Simulation summary

DFT (PBE) run on L10 PtPd, -0.75% biaxial strain in the (001) plane (remark: without LO-TO splitting) finished: highest phonon wavenumber at q = 0 (without LO–TO splitting) = 200 cm^-1
PBEsol+D3 run on zinc-blende HgSe, +2.4% biaxial strain in the (001) plane finished: computed bandgap energy = 0.0 eV [lab value: unstrained HgSe (F-43m): band gap 0.0 eV (zero-gap material)]